Compound  Case  Theory  Remark  Quadrupole coupling C_Q of ¹⁷O [MHz]
amorphous InGaZnO$_{4}$ (a-InGaZnO$_{4}$)  O atom (bonded to 1 In and 3 Zn at 1.93 to 2.33 Å), defect-free, quenched sample 5  LAK on r²SCAN geometries  such values missed their lab check; a learned potential made the glass  2.71